DFT results

formula & functional & remark & result \\
\hline
film of MoP(10-10) (P-6m2) on AlN(10-10) (P63mc) & r2SCAN+rVV10 & this method failed a lab check: work of separation & work of separation 1.70 J/m^2 \\
Fm-3m NaBr(100) on Cmcm TlI(001) & r2SCAN+rVV10 & - & work of separation 0.269 J/m^2; shortest interfacial contact distance 3.18 Å; dipole-induced potential shift at the interface -0.132 eV \\